formula & functional & remark & jump rate per path parallel to the step at its foot, 25 °C [s⁻¹] & jump rate per path parallel to the step at its foot, 100 °C [s⁻¹] & jump rate per path parallel to the step at its foot, 250 °C [s⁻¹] & jump rate per path parallel to the step at its foot, 400 °C [s⁻¹] \\
\hline
a single Ti adatom at an A step (with a square microfacet) of Ag(111) & transition-state theory on r²SCAN+rVV10 & this method missed its lab check on barriers; the adatom is metastable, as it's lower once it enters or rearranges the surface & 3.1e+08 & 2e+09 & 1.7e+10 & 5.4e+10 \\